Computed values

[r²SCAN] orthorhombic Zn4S2SeTe (No. 38): ΔEf = -0.8 eV/atom
[r²SCAN+SOC] trigonal InAl3AsSb3 (No. 156): ΔEf = -0.3 eV/atom
[PET-OMat-S (machine-learned potential)] monoclinic MgCd4Te3S2 (No. 8): ΔEf = -0.6 eV/atom
[r²SCAN] AgCu2Al (Ama2): ΔEf = -0.1 eV/atom
[PBEsol] trigonal RbLiTeF6 (No. 149): ΔEf = -2.5 eV/atom
[SevenNet-l3i5+D3(BJ) (machine-learned potential)] monoclinic ScBiO4 (No. 13): ΔEf = -2.0 eV/atom
[r²SCAN-L] monoclinic ZrTiMo2N2 (No. 6) (remark: doubtful: it includes the strain energy of another functional's geometry): ΔEf = -0.9 eV/atom
[PBEsol] orthorhombic GeSSe (No. 24): ΔEf = -0.3 eV/atom
[HSE06] tetragonal HfZr2SnO8 (No. 111) (remark: doubtful: it includes the strain energy of another functional's geometry): ΔEf = -3.1 eV/atom
[PET-OMat-S (machine-learned potential)] KSnBr3 (R3c): ΔEf = -1.3 eV/atom
[HSE06+D3(BJ)] Hf2TiSe3S3 (P1): ΔEf = -1.6 eV/atom
[PBEsol] monoclinic RuAlO4 (No. 14): ΔEf = -1.8 eV/atom